{"formula": "brookite (TiO2)", "case": "(001) plane strained biaxially by +1%", "expt.": "unstrained TiO2 (brookite, Pbca): band gap = 3.0 eV", "xc": "HSE06 hybrid DFT", "calculated band gap [eV]": 3.9}
{"formula": "Pb3ZrTi2O9", "sg": "Cmmm, No. 65", "xc": "SevenNet-0 (machine-learned potential)", "lowest optical phonon at the zone centre (negative if imaginary) [cm⁻¹]": -196.7}